{"compound": "monoclinic Zn₆Ba₃Si₄TeO₂₀", "space_group": "C2/m", "system": "holes in the valence band", "method": "r²SCAN + spin-orbit coupling", "Seebeck coefficient at 900 K and a carrier concentration of 1e+18 cm⁻³ [μV K⁻¹]": 752, "Seebeck coefficient at 900 K and a carrier concentration of 1e+19 cm⁻³ [μV K⁻¹]": 553, "Seebeck coefficient at 900 K and a carrier concentration of 1e+20 cm⁻³ [μV K⁻¹]": 354, "Seebeck coefficient at 900 K and a carrier concentration of 1e+21 cm⁻³ [μV K⁻¹]": 155}
{"compound": "rhombohedral In₂MgSe₂S₂", "space_group": "R3̄m", "system": "holes in the valence band", "method": "HSE06 + spin-orbit coupling", "Seebeck coefficient at 900 K and a carrier concentration of 1e+18 cm⁻³ [μV K⁻¹]": 804, "Seebeck coefficient at 900 K and a carrier concentration of 1e+19 cm⁻³ [μV K⁻¹]": 605, "Seebeck coefficient at 900 K and a carrier concentration of 1e+20 cm⁻³ [μV K⁻¹]": 407, "Seebeck coefficient at 900 K and a carrier concentration of 1e+21 cm⁻³ [μV K⁻¹]": 211}
{"compound": "triclinic C₄H₆FKN₂O₆S", "space_group": "P1̄", "system": "holes in the valence band", "method": "r²SCAN + spin-orbit coupling", "remark": "The holes are so heavy that they may hop rather than move in bands, which the calculation assumes", "Seebeck coefficient at 900 K and a carrier concentration of 1e+18 cm⁻³ [μV K⁻¹]": 781, "Seebeck coefficient at 900 K and a carrier concentration of 1e+19 cm⁻³ [μV K⁻¹]": 582, "Seebeck coefficient at 900 K and a carrier concentration of 1e+20 cm⁻³ [μV K⁻¹]": 383, "Seebeck coefficient at 900 K and a carrier concentration of 1e+21 cm⁻³ [μV K⁻¹]": 179}
{"compound": "Ba2OI2", "space_group": "Ibam", "system": "electrons", "method": "HSE06 + spin-orbit coupling", "Seebeck coefficient at 900 K and a carrier concentration of 1e+18 cm⁻³ [μV K⁻¹]": -555, "Seebeck coefficient at 900 K and a carrier concentration of 1e+19 cm⁻³ [μV K⁻¹]": -358, "Seebeck coefficient at 900 K and a carrier concentration of 1e+20 cm⁻³ [μV K⁻¹]": -173}
{"compound": "Ba3Si4", "space_group": "P42/mnm", "system": "electrons", "method": "HSE06 + spin-orbit coupling", "Seebeck coefficient at 900 K and a carrier concentration of 1e+18 cm⁻³ [μV K⁻¹]": -183, "Seebeck coefficient at 900 K and a carrier concentration of 1e+19 cm⁻³ [μV K⁻¹]": -205, "Seebeck coefficient at 900 K and a carrier concentration of 1e+20 cm⁻³ [μV K⁻¹]": -222, "Seebeck coefficient at 900 K and a carrier concentration of 1e+21 cm⁻³ [μV K⁻¹]": -97}
{"compound": "tetragonal SnMgAg₂Te₄", "space_group": "I4̄2m", "system": "electron carriers", "method": "r²SCAN + spin-orbit coupling", "remark": "The undoped crystal's own electrons and holes change the coefficient by 10 μV/K or more up to 10¹⁸ per cm³ at 600 K and up to 10¹⁹ at 900 K, and the second set's often at heavier doping and lower temperature too. Those values hang on the gap, and on giving electrons and holes the same relaxation time. r2SCAN usually makes a gap too narrow. HSE06 gives these bands a gap of 0.64 eV", "Seebeck coefficient at 900 K and a carrier concentration of 1e+18 cm⁻³ [μV K⁻¹]": -88, "Seebeck coefficient at 900 K and a carrier concentration of 1e+19 cm⁻³ [μV K⁻¹]": -200, "Seebeck coefficient at 900 K and a carrier concentration of 1e+20 cm⁻³ [μV K⁻¹]": -188, "Seebeck coefficient at 900 K and a carrier concentration of 1e+21 cm⁻³ [μV K⁻¹]": -81}
{"compound": "monoclinic Ag₅YBa₂S₆", "space_group": "C2/m", "system": "holes in the valence band", "method": "r²SCAN + spin-orbit coupling", "Seebeck coefficient at 900 K and a carrier concentration of 1e+18 cm⁻³ [μV K⁻¹]": 683, "Seebeck coefficient at 900 K and a carrier concentration of 1e+19 cm⁻³ [μV K⁻¹]": 485, "Seebeck coefficient at 900 K and a carrier concentration of 1e+20 cm⁻³ [μV K⁻¹]": 292, "Seebeck coefficient at 900 K and a carrier concentration of 1e+21 cm⁻³ [μV K⁻¹]": 134}
{"compound": "vysotskite (palladium(II) sulfide)", "system": "electron carriers", "method": "HSE06 + spin-orbit coupling", "Seebeck coefficient at 900 K and a carrier concentration of 1e+18 cm⁻³ [μV K⁻¹]": -414, "Seebeck coefficient at 900 K and a carrier concentration of 1e+19 cm⁻³ [μV K⁻¹]": -344, "Seebeck coefficient at 900 K and a carrier concentration of 1e+20 cm⁻³ [μV K⁻¹]": -164}
{"compound": "ErCl3", "space_group": "C2/m", "system": "electrons", "method": "HSE06 hybrid DFT", "Seebeck coefficient at 900 K and a carrier concentration of 1e+18 cm⁻³ [μV K⁻¹]": -761, "Seebeck coefficient at 900 K and a carrier concentration of 1e+19 cm⁻³ [μV K⁻¹]": -562, "Seebeck coefficient at 900 K and a carrier concentration of 1e+20 cm⁻³ [μV K⁻¹]": -365, "Seebeck coefficient at 900 K and a carrier concentration of 1e+21 cm⁻³ [μV K⁻¹]": -175}
{"compound": "trigonal MoWSeS₃", "space_group": "P3m1", "system": "electron carriers", "method": "HSE06 + spin-orbit coupling", "Seebeck coefficient at 900 K and a carrier concentration of 1e+18 cm⁻³ [μV K⁻¹]": -574, "Seebeck coefficient at 900 K and a carrier concentration of 1e+19 cm⁻³ [μV K⁻¹]": -390, "Seebeck coefficient at 900 K and a carrier concentration of 1e+20 cm⁻³ [μV K⁻¹]": -204, "Seebeck coefficient at 900 K and a carrier concentration of 1e+21 cm⁻³ [μV K⁻¹]": -113}
{"compound": "tetragonal InRh₂Ta₂Sb", "space_group": "I4̄2d", "system": "holes in the valence band", "method": "HSE06 + spin-orbit coupling", "Seebeck coefficient at 900 K and a carrier concentration of 1e+18 cm⁻³ [μV K⁻¹]": 687, "Seebeck coefficient at 900 K and a carrier concentration of 1e+19 cm⁻³ [μV K⁻¹]": 507, "Seebeck coefficient at 900 K and a carrier concentration of 1e+20 cm⁻³ [μV K⁻¹]": 315, "Seebeck coefficient at 900 K and a carrier concentration of 1e+21 cm⁻³ [μV K⁻¹]": 155}
{"compound": "cubic strontium hafnium oxide", "system": "holes in the valence band", "method": "r²SCAN + spin-orbit coupling", "Seebeck coefficient at 900 K and a carrier concentration of 1e+18 cm⁻³ [μV K⁻¹]": 868, "Seebeck coefficient at 900 K and a carrier concentration of 1e+19 cm⁻³ [μV K⁻¹]": 670, "Seebeck coefficient at 900 K and a carrier concentration of 1e+20 cm⁻³ [μV K⁻¹]": 472, "Seebeck coefficient at 900 K and a carrier concentration of 1e+21 cm⁻³ [μV K⁻¹]": 276}